Computed values

ordered Sc0.5Al0.5N (space group P4/mmm) was studied in LDA, where its m_e* equals 0.20 m0. Within GGA-PBE, marcasite-type RuP2 is found to have a m_e* of 0.71 m0. CdBa3F8 (space group Pm-3m) was studied in GLLB-SC, where its m_e* equals 0.79 m0. Within GGA-PBEsol, Mg4H3F5 (space group Imm2) is found to have a m_e* of 0.64 m0. Within GLLB-SC, antifluorite Rb2Se (space group Fm-3m) is found to have a m_e* of 0.39 m0. Within LDA+SOC, ordered Ga0.5Al0.5P (space group P-4m2) (under biaxial strain of +1% in the (001) plane) is found to have a m_e* of 0.28 m0. CdTe (under biaxial strain of -0.5% in the (110) plane) was studied in r2SCAN+D4, where its m_e* equals 0.09 m0. Measurements on unstrained CdTe (zincblende, F-43m) find an electron mass of 0.11 m_e (300 K). Within LDA, matlockite-type CaFCl is found to have a m_e* of 0.62 m0.